First-principles data

| formula | symmetry | case | method | unit-cell edge length a [angstrom] | length of lattice vector b [angstrom] | lattice constant c [angstrom] | average bond length at the dopant site (14 nearest neighbors) [angstrom] | relative change in mean atomic volume [%] |
|---|---|---|---|---|---|---|---|---|
| ordered TiGe₀.₂₅Si₁.₇₅ | C2 | Al dopant on a Si site (site 5 of 5), 7.14% Al | PBE | 8.636 | 8.339 | 4.854 | 2.861 | 1.058 |